According to r2SCAN meta-GGA, Ti₈CN₇ [#225] has a mean Bader charge (Ti) of 1.84 e, a mean Bader charge (C) of -1.98 e and a mean Bader charge (N) of -1.82 e.

At the r2SCAN meta-GGA level, MgHf2Pd3 [P-3m1] shows a mean Bader charge (Mg) of 1.57 e, a mean Bader charge (Hf) of 1.69 e and a mean Bader charge (Pd) of -1.65 e.

At the r2SCAN meta-GGA level, HoB2 [P6/mmm] shows a mean Bader charge (Ho) of 1.55 e and a mean Bader charge (B) of -0.77 e.

At the r2SCAN meta-GGA level, CaPtInSn [Amm2] shows a mean Bader charge (Ca) of 1.39 e, a mean Bader charge (Pt) of -1.57 e, a mean Bader charge (In) of 0.16 e and a mean Bader charge (Sn) of 0.01 e.

At the r2SCAN meta-GGA level, Pd₃Bi₂As₂ [#14] shows a mean Bader charge (Pd) of -0.30 e, a mean Bader charge (Bi) of 0.48 e and a mean Bader charge (As) of -0.03 e.

At the r2SCAN meta-GGA level, TiCoC [P-62m] shows a mean Bader charge (Ti) of 1.56 e, a mean Bader charge (Co) of 0.01 e and a mean Bader charge (C) of -1.57 e.

According to r2SCAN meta-GGA, Zr₂Ni₄GaAl [#164] has a mean Bader charge (Zr) of 1.65 e, a mean Bader charge (Ni) of -1.22 e, a mean Bader charge (Ga) of -0.01 e and a mean Bader charge (Al) of 1.59 e.

At the r2SCAN meta-GGA level, Ba₂Ag₃In [#8] shows a mean Bader charge (Ba) of 1.19 e, a mean Bader charge (Ag) of -0.66 e and a mean Bader charge (In) of -0.41 e.

At the r2SCAN meta-GGA level, La₃ZrAl₈ [#160] shows a mean Bader charge (La) of 1.06 e, a mean Bader charge (Zr) of 1.06 e and a mean Bader charge (Al) of -0.53 e.

At the r2SCAN meta-GGA level, Zr5GeBi3 [P63/mcm] shows a mean Bader charge (Zr) of 1.12 e, a mean Bader charge (Ge) of -1.40 e and a mean Bader charge (Bi) of -1.41 e.

According to r2SCAN meta-GGA, NbRh₆Ir₂ [#12] has a mean Bader charge (Nb) of 1.54 e, a mean Bader charge (Rh) of -0.12 e and a mean Bader charge (Ir) of -0.42 e.

According to r²SCAN+rVV10, AgHg₂Br₆ [#15] has a mean Bader charge (Ag) of 0.64 e, a mean Bader charge (Hg) of 0.70 e and a mean Bader charge (Br) of -0.34 e.

According to r2SCAN meta-GGA, Cu₇PS₆ [#198] has a mean Bader charge (Cu) of 0.48 e, a mean Bader charge (P) of 1.40 e and a mean Bader charge (S) of -0.80 e.

At the r²SCAN+rVV10 level, K3Ce2PuSe6 [C2/m] shows a mean Bader charge (K) of 0.80 e, a mean Bader charge (Ce) of 1.81 e, a mean Bader charge (Pu) of 1.75 e and a mean Bader charge (Se) of -1.30 e.

According to r²SCAN+rVV10, CeAuSb₂ [#129] has a mean Bader charge (Ce) of 1.48 e, a mean Bader charge (Au) of -0.59 e and a mean Bader charge (Sb) of -0.45 e.

According to r2SCAN meta-GGA, La3Zn2Si4 [C2/m] has a mean Bader charge (La) of 1.42 e, a mean Bader charge (Zn) of -0.41 e and a mean Bader charge (Si) of -0.86 e.

At the r2SCAN meta-GGA level, Y₂Ti₃Ge₄ [#14] shows a mean Bader charge (Y) of 1.57 e, a mean Bader charge (Ti) of 1.20 e and a mean Bader charge (Ge) of -1.69 e.

According to r2SCAN meta-GGA, Hf2Au3 [P4/nmm] has a mean Bader charge (Hf) of 1.49 e and a mean Bader charge (Au) of -0.98 e.

According to r2SCAN meta-GGA, Sr₈Pd₃In₄N₅ [#71] has a mean Bader charge (Sr) of 1.39 e, a mean Bader charge (Pd) of -0.30 e, a mean Bader charge (In) of -0.53 e and a mean Bader charge (N) of -1.61 e.

At the r2SCAN meta-GGA level, LiZr2Cd5 [I4/mmm] shows a mean Bader charge (Li) of 0.86 e, a mean Bader charge (Zr) of 0.91 e and a mean Bader charge (Cd) of -0.54 e.

According to r2SCAN meta-GGA, NbPdSn [#194] has a mean Bader charge (Nb) of 0.92 e, a mean Bader charge (Pd) of -0.91 e and a mean Bader charge (Sn) of -0.01 e.

According to r2SCAN meta-GGA, Au₇P₁₀I [#162] has a mean Bader charge (Au) of -0.07 e, a mean Bader charge (P) of 0.09 e and a mean Bader charge (I) of -0.36 e.

At the r²SCAN+U level, AgCdFeF6 [P42nm] shows a mean Bader charge (Ag) of 0.82 e, a mean Bader charge (Cd) of 1.54 e, a mean Bader charge (Fe) of 2.14 e and a mean Bader charge (F) of -0.75 e.

At the r2SCAN meta-GGA level, CoRuSe₄ [#14] shows a mean Bader charge (Co) of 0.57 e, a mean Bader charge (Ru) of 0.42 e and a mean Bader charge (Se) of -0.25 e.

At the r2SCAN meta-GGA level, CrFe₂Rh₅ [#55] shows a mean Bader charge (Cr) of 0.90 e, a mean Bader charge (Fe) of 0.66 e and a mean Bader charge (Rh) of -0.44 e.

According to r2SCAN meta-GGA, ordered In₀.₇₅Al₀.₂₅ [#123] has a mean Bader charge (In) of -0.05 e and a mean Bader charge (Al) of 0.15 e.

At the r²SCAN+rVV10 level, Na₆GeI₈ [#225] shows a mean Bader charge (Na) of 0.87 e, a mean Bader charge (Ge) of 0.78 e and a mean Bader charge (I) of -0.75 e.

At the r²SCAN+rVV10 level, Tl₃Mg₂SbTe₆ [#12] shows a mean Bader charge (Tl) of 0.46 e, a mean Bader charge (Mg) of 1.62 e, a mean Bader charge (Sb) of 0.63 e and a mean Bader charge (Te) of -0.87 e.

According to r²SCAN+rVV10, potassium tetrathiophosphate [#62] has a mean Bader charge (K) of 0.83 e, a mean Bader charge (P) of 1.59 e and a mean Bader charge (S) of -1.02 e.

At the r2SCAN meta-GGA level, Ti12InSn3 [Pmmm] shows a mean Bader charge (Ti) of 0.59 e, a mean Bader charge (In) of -1.67 e and a mean Bader charge (Sn) of -1.81 e.

According to r²SCAN+rVV10, GaPaCl₅ [#15] has a mean Bader charge (Ga) of 0.80 e, a mean Bader charge (Pa) of 2.49 e and a mean Bader charge (Cl) of -0.66 e.

At the r2SCAN meta-GGA level, ZrVAl [#38] shows a mean Bader charge (Zr) of 1.07 e, a mean Bader charge (V) of -0.35 e and a mean Bader charge (Al) of -0.72 e.